formula	case	functional	remark	effective U of the defect [eV]
single N-for-O substitution in amorphous-phase InGaZnO4	threefold O site in the pristine host, with Ga at 1.89 Å, Zn at 2.02 Å and In at 2.18 Å	HSE06 (relaxed in HSE06)	a learned potential made the glass; not checked against measurements, and a related check on crystals missed; one site in one model	0.42